* MoP (P-6m2), interstitial N (N_{i}), in equilibrium with N2 at 1 bar, compound phases excluded: RPBE on rescaled r²SCAN geometries (remark: not checked against measurements) common logarithm of the equilibrium N-to-host atom ratio in solid solution at 100 °C -43.9, common logarithm of the equilibrium N-to-host atom ratio in solid solution at 400 °C -26.5, common logarithm of the equilibrium N-to-host atom ratio in solid solution at 800 °C -18.3